compound & symmetry & system & theory & remark & result \\
\hline
rhodium (Rh) & Fm-3m, #225 & B at an interstitial site (B(i)), energetically preferred site, surrounded by 6 Rh, B chemical potential set by rhombohedral α-B & DFT (r2SCAN) & this method missed its lab check on heats of solution & solution energy E_sol excluding zero-point energy -0.21 eV \\
amorphous HfO2 surface with an OH density of 6.7 nm⁻² & - & reaction O-H* + HfI4 → O-HfI3* + HI at a full inhibitor layer of trimethoxy(propyl)silane (bound by Si(nPr)(OMe)3 + H* → SiC5H13O2* + CH4O; 2.5 per nm²), less one molecule per cell,, 1.19 nm² periodic slab, gas held at 10 Pa & transition-state theory on rev-vdW-DF2//r2SCAN+rVV10 & not checked against measurements; from a constrained structure, not a true saddle; one patch of a glass that a learned potential made; the constraint may raise the top; the true top may be higher; with estimated vibrations & Arrhenius activation energy of the surface reaction starting from the adsorbed state at 250 °C 1.04 eV; log10 of the rate constant from the adsorbed state in s⁻¹ at 250 °C 3.1; log10 of the reactive sticking coefficient at 250 °C -4.4 \\
gaseous RuCpCl & - & name: chloro(cyclopentadienyl)ruthenium & r2SCAN-D4//ωB97X-D3(BJ) & not checked against measurements & IE_v 7.71 eV; adiabatic ionisation energy 7.56 eV; EA (vertical) 0.50 eV \\
AlCl3 adsorbed on bare β-Mo2N(001) & - & coverage 0.69 per nm², intact & r2SCAN+rVV10 & the surface is metastable, as it has a lower form & shortest bond from adsorbate Al to surface Mo 2.67 Å; shortest bond from adsorbate Cl to surface Mo 2.54 Å; largest change in Al–Cl bond distance upon adsorption 0.220 Å \\
isolated neutral Ba–Tl diatomic system & - & pair energy minus the sum of the isolated-atom energies, lowest state found & scalar-relativistic PBE0 & not checked against measurements & pair potential V(r) at r = 0.9 Å 597.1 eV; pair potential V(r) at r = 1 Å 378.7 eV; pair potential V(r) at r = 1.1 Å 244.5 eV \\
MoO(CH2CHCH2)* → Mo(CH2CHCH2)* + O* on Mo(321) & - & - & harmonic transition-state theory on RPBE//rev-vdW-DF2 & - & log10 of the rate constant of the forward reaction in s⁻¹ at 200 °C 6.3; log10 of the rate constant of the forward reaction in s⁻¹ at 300 °C 7.5; log10 of the rate constant of the forward reaction in s⁻¹ at 400 °C 8.3; log₁₀(k_−1/s⁻¹), reverse step, per site with θ = 1 for each reacting adsorbate, T = 300 °C 5.6 \\
reaction Al(CH3)2(Cp)* → Al(CH3)(Cp)* + CH3* on Al/Co-terminated CoAl(110) & - & - & optB88-vdW//rev-vdW-DF2 & this method puts whole depositions too far uphill & energy change of the surface reaction, each species adsorbed on its own -1.39 eV \\
NH overlayer on Co(0001) & - & lateral cell area: 0.85 nm² & rev-vdW-DF2 & - & eΦ at an adsorbate coverage of 15.3 per nm² 2.17 eV; mean Bader partial charge summed over each adsorbate, at 15.3 adsorbates per square nanometer -0.60 e; eΦ at an adsorbate coverage of 16.5 per nm² 2.03 eV; mean Bader partial charge summed over each adsorbate, at 16.5 adsorbates per square nanometer -0.58 e; eΦ at an adsorbate coverage of 18.8 per nm² 1.86 eV; mean Bader partial charge summed over each adsorbate, at 18.8 adsorbates per square nanometer -0.57 e \\
amorphous InGaZnO4 with a low mass density of 5.24 g cm⁻³ & - & O atom (bonded to 1 In and 2 Zn; to 1 In, 1 Ga and 2 Zn without the defect; 3.46 Å from the defect) at an O vacancy holding one H (charge -1; as H on metal; the missing O was bonded to 1 In, 2 Ga and 1 Zn; nearest metals Zn at 1.6 Å, In at 2.0 Å, Ga at 2.3 Å, In at 3.2 Å and Ga at 3.4 Å) & HSE06 on r2SCAN geometries & such values missed their lab check; a learned potential made the glass; it may ionize in a larger cell; metals trap two of the electrons, and in HSE06 such forms are almost never as stable as charge +1 & electric quadrupole coupling constant C_Q of the O-17 nucleus 4.36 MHz \\
Ru(0001) (clean surface) & - & tricarbonyl(trimethylenemethane)ruthenium adsorbed on a full inhibitor layer of 1,3-dimethylimidazol-2-ylidene (bound by IMe → C5H7N2* + ½ H2; 3.8 per nm²), less one molecule per cell,, slab cell with a surface area of 1.57 nm² & transition-state theory on optB88-vdW//r2SCAN+rVV10 & not checked against measurements; the adsorbed precursor has a lower state, perhaps behind a barrier; with estimated vibrations & activation energy for molecular desorption from the Arrhenius equation at 250 °C 0.86 eV; 150 °C rate constant for desorption as the intact molecule, as log10(k/s⁻¹) 7.3; 250 °C rate constant for desorption as the intact molecule, as log10(k/s⁻¹) 9.2; 350 °C rate constant for desorption as the intact molecule, as log10(k/s⁻¹) 10.6 \\
Si0.5Ge0.5(100) 2×1 with a single H bonded to each dimer atom & - & etch step (*Ge)(*GeH)(*Si)SiH + H2O(g) → (*Ge)(*GeH)(*Si)Si(OH) + H2(g) (H2O replacing H), bonded neighbors of one Si in the initial state: H (1.49 Å), Si (2.36 Å), Ge (2.40 Å), Ge (2.45 Å), lateral cell area 1.22 nm² & rev-vdW-DF2//r2SCAN+rVV10 & r2SCAN+rVV10 missed its lab check on barriers; one random arrangement of the alloy & E(TS) − E(adsorbed state) 1.49 eV; transition-state energy relative to the separated reactants 1.28 eV; reverse activation barrier relative to the adsorbed products 1.96 eV; max_(i<j) (E_j − E_i) along the reaction path, including desorption 1.49 eV \\
otherwise H-passivated Ge(001)-(2×1) surface & - & band of the symmetric Ge-H stretch of GeH3 bonded to Ge (one mode per cell) at the reacting site before the step GeH3* → GeH* + H2(g) (at the two atoms of one dimer (Ge-GeH3 and Ge-H)), A_cell = 2.6 nm² & rev-vdW-DF2 & not checked against measurements & IR intensity per cell from the dynamic dipole normal to the surface 36 km/mol \\
YZnSn & P6_3/mmc, #194 & at the r2SCAN equilibrium geometry & PBEsol + Boltzmann transport with a constant relaxation time & the same calculation in r2SCAN missed its lab check on Hall coefficients for a constant mean free path & ordinary low-field Hall coefficient R_H for B ∥ a at 295 K (negative for electrons) -10.4 ×10⁻¹⁰ m³/C; 295 K low-field ordinary Hall coefficient (B along c, electrons negative, holes positive) 7.47 ×10⁻¹⁰ m³/C; ordinary Hall coefficient R_0 in the weak-field limit at 295 K, averaged over directions (negative for electron-like carriers) -4.42 ×10⁻¹⁰ m³/C \\
EI fragmentation SnF4(NH3) + e⁻ → [NH3]⁺ + SnF4 + 2e⁻ (gas phase) & - & - & PBE0-D3(BJ)//ωB97X-D3(BJ) & not checked against measurements & 0 K thermochemical threshold energy 11.20 eV \\
amorphous In-Ga-Zn oxide (In:Ga:Zn = 2:2:1) & - & O atom (bonded to 1 In and 2 Ga; 3.73 Å from the defect) at interstitial H (charge -1; as a hydroxyl; nearest metals In at 2.6 Å, Ga at 2.7 Å, In at 2.8 Å, In at 2.9 Å and In at 2.9 Å) & DFT (r2SCAN) & such values missed their lab check; a learned potential made the glass; the structure isn't a minimum in HSE06; metals trap two of the electrons, and in HSE06 such forms are almost never as stable as charge +1; includes a lasting rearrangement of the glass & electric quadrupole coupling constant C_Q of the O-17 nucleus -2.78 MHz; quadrupolar asymmetry parameter η_Q 0.71 \\
formation of the ZrCl2⁺/H⁻ ion pair in electron collisions with free ZrHCl2 molecules & - & - & PBE0-D3(BJ)//ωB97X-D3(BJ) & not checked against measurements & 0 K thermochemical threshold energy 9.59 eV \\
gas-phase negative ion formation via e⁻ + HfOBr → HfO⁻ + Br & - & - & B2GP-PLYP-D3(BJ)//ωB97X-D3(BJ) & not checked against measurements; includes a large, rough spin-orbit shift & 0 K thermochemical threshold energy 3.19 eV \\
diamond cubic silicon & Fd-3m, #227 & Zn at an interstitial site (Zn(i)), M_tot = 1 μ_B at q = +1, M_tot = 0 μ_B at q = 0 & HISS & such values missed their lab check & ΔE_rel at q = +1, initial geometry q = 0 0.01 eV; Huang-Rhys parameter for charge state +1, from the relaxed geometry of charge state 0 0.29; ħΩ (charge +1, +1/0 configuration coordinate) 36 meV; ΔE_rel at q = 0, initial geometry q = +1 0.01 eV; Huang-Rhys parameter for charge state 0, from the relaxed geometry of charge state +1 0.29; ħΩ (charge 0, +1/0 configuration coordinate) 36 meV \\
the reactant complex of the gas-phase ligand exchange SiH3N(CH3)2 + BH3 → SiH4 + BH2N(CH3)2 & - & singlet & PW6B95-D3(BJ)//ωB97X-D3(BJ) & not checked against measurements & ΔH(298 K) relative to separated reactants -129.9 kJ mol⁻¹ \\
the Al vacancy on Al-terminated L12 Al3Sc(110) & - & ideal cut, lowest-energy termination & DFT (r2SCAN) & not checked against measurements & effective formation energy for the stoichiometric composition of the bulk at 300 °C, relative to that bulk 0.41 eV \\
low-density a-SiO2 & - & one CH4 molecule, at the bottleneck of one simulation cell, within a ring of 10 Si and 10 O, centered 2.07 Å from the nearest atom of the unperturbed glass, shortest contact H···O 2.31 Å & transition-state theory on r2SCAN+rVV10 & not checked against measurements; the glass is a bond-switching model; uncertain by an order of magnitude or more; a real film may be far more permeable & log10 of that cell's dilute-gas permeability in mol/(m s Pa) at 25 °C -31.1; log10 of that cell's dilute-gas permeability in mol/(m s Pa) at 200 °C -25.1; log10 of that cell's dilute-gas permeability in mol/(m s Pa) at 400 °C -22.0; log10 of that cell's dilute-gas permeability in mol/(m s Pa) at 900 °C -18.7 \\
cubic zinc-blende AlN with 16.7% of the cations substituted by Ca and 16.7% by Si & - & no applied stress, one SQS realization with cell contents Al32Ca8Si8N48 & HSE06 on r2SCAN+rVV10 geometries & not checked against measurements & total energy difference with respect to the wurtzite phase 66.4 meV per formula unit \\
the gas-phase dissociative ionization e⁻ + Co(SiH3)(CO)2 → Co(CO)2 + SiH3⁺ + 2 e⁻ & - & - & ωB97M-V//ωB97X-D3(BJ) & not checked against measurements; the double hybrid and the other functionals disagree; a ground state's spin is unsure & 0 K thermochemical threshold energy 9.96 eV \\
AlHF2* → AlF2* + H* on the Al-terminated RuAl(100) surface & - & - & harmonic transition-state theory on optB88-vdW//rev-vdW-DF2 & the same calculation in rev-vdW-DF2 missed its lab check on barriers & log10 of the rate constant of the forward reaction in s⁻¹ at 200 °C 1.6; log10 of the rate constant of the forward reaction in s⁻¹ at 300 °C 3.7; log10 of the rate constant of the forward reaction in s⁻¹ at 400 °C 5.1; log₁₀(k_−1/s⁻¹), reverse step, per site with θ = 1 for each reacting adsorbate, T = 300 °C 8.4; log10 of the reactive sticking probability at 300 °C 0.0 \\
the gas-phase dissociation ZrHF3 → ZrHF2 + F & - & - & ωB97M-V//ωB97X-D3(BJ) & not checked against measurements & bond cleavage energy at 0 K 6.83 eV \\
antipolar orthorhombic (Pbca) ZrO2 with Sr on 6.25% of the cation sites and compensating vacancies on 3.12% of the O sites, with the dopants filling adjacent cation planes in turn, normal to the polar phase's b axis & - & supercell of Zr30Sr2O62, σ_ij = 0 for all components & r2SCAN+rVV10 & not checked against measurements & shortest pseudocubic lattice parameter 5.047 Å; intermediate pseudocubic lattice constant 5.142 Å; longest pseudocubic lattice parameter 5.289 Å \\
bare Ru(0001) versus amorphous Si3N4 with 4.3 F and 4.3 NH per nm² & - & initial uptake of tricarbonyl(trimethylenemethane)ruthenium after the inhibitor aniline (100 Pa; a full layer wherever it stays), precursor partial pressure 10 Pa & transition-state theory on r2SCAN+rVV10 (no better than guessing on published processes) & this method missed its lab check on sticking probabilities; first steps on ideal surfaces, not a film's selectivity; one patch of a glass that a learned potential made; the slab has a lower form; this approach missed its lab check on selectivity; uptake on Ru(0001) may be too high; uptake on fluorinated Si3N4 may be too low & log10 of the uptake rate on Ru(0001) over that on fluorinated Si3N4 (150 °C) 15.0 \\
Pca2₁ Hf0.5Zr0.5O2 with Al on 3.12% and Ta on 3.12% of the cation sites & - & no applied stress, one SQS realization with cell contents Hf15Zr15AlTaO64 & DFT (LDA) & - & average low-frequency dielectric constant at constant strain 23.1; low-frequency dielectric constant along [100], the long axis, at constant strain 20.1; static dielectric tensor component ε_22 at constant strain 25.3; static dielectric constant parallel to the polarization axis c at constant strain 23.8 \\
phosphorus interstitial in amorphous W2N & - & relaxation started from the biggest holes in the network, averaged over sites & PBEsol on r2SCAN geometries & not checked against measurements; a learned potential made the glass; the glass settled further at some sites & solution energy referenced to bulk P -1.03 eV \\
Ga2O3 (amorphous) & - & O atom (bonded to 3 Ga at 1.80 to 2.01 Å), pristine, quenched model 3 & DFT (r2SCAN) & such values missed their lab check; a learned potential made the glass & electric quadrupole coupling constant C_Q of the O-17 nucleus 5.82 MHz; quadrupolar asymmetry parameter η_Q 0.66 \\
removal of OH from gaseous CrO2(OH) to leave CrO2 & - & - & CCSD(T)//ωB97X-D3(BJ) & not checked against measurements; some of this molecule's thresholds have a large triples correction; spin-contaminated & bond cleavage energy at 0 K 4.22 eV \\
gas-phase dissociation Si(OH)(OMe)3⁺ → Si(OH)(OMe)2 + OCH3⁺ (rearranged) & - & - & ωB97M-V//ωB97X-D3(BJ) & not checked against measurements & dissociation energy at 0 K 2.83 eV \\